{"compound": "FeTaSe4", "system": "2D slab, +2.4% uniaxial strain along a shortest lattice vector", "method": "DFT-PBE", "vacuum work function [eV]": 4.80}
{"compound": "WMo", "space_group": "Cmmm", "system": "+1% biaxial strain in the (100) plane", "method": "DFT (r2SCAN)", "remark": "doubtful: it includes the strain energy of another functional's geometry", "strain energy per atom [meV per atom]": -1.711}
{"compound": "NaBiS2", "space_group": "I4_1/amd, no. 141", "method": "PBE+D3(BJ)", "formation enthalpy [eV atom⁻¹]": -0.87}
{"compound": "ScAlP2", "space_group": "R-3m, no. 166", "method": "DFT-PBE", "formation enthalpy [eV atom⁻¹]": -0.85}
{"compound": "Sc2InGaAl2N6", "space_group": "P1", "method": "DFT-PBEsol", "hole conductivity effective mass (directional harmonic mean) [m_e]": 0.626, "energy difference ΔE with respect to the C2 arrangement having 71% dissimilar-atom pairs [meV per atom]": -4.770}
{"compound": "CuCd", "space_group": "Pm-3m", "system": "+0.5% biaxial strain in the (001) plane", "method": "PET-OMat-S (machine-learned potential)", "remark": "without LO-TO splitting", "ω_max(Γ) [cm^-1]": 155}
{"compound": "ZnSiSb2", "space_group": "R3m", "method": "PBE+D3(BJ)", "formation enthalpy [eV atom⁻¹]": 0.15}
{"compound": "Co4GeSi3", "space_group": "P2_1, no. 4", "system": "at 10 GPa", "method": "DFT-PBE", "longest Co bond length in the first coordination shell [angstrom]": 2.776, "volumetric change [%]": -4.314}